Calculated properties

1. Sn6CuAu3Ni2 (space group P-31m), (11-20) surface, 10.7 Å film: PBEsol work function 4.40 eV
2. Ag6GeSO8 (space group I4_1/amd), tellurium atom occupying a silver lattice site (5-fold site), 1 in 12: r2SCAN total spin moment per cell 1 Bohr magnetons, largest local magnetic moment (spin contribution) 0.181 Bohr magnetons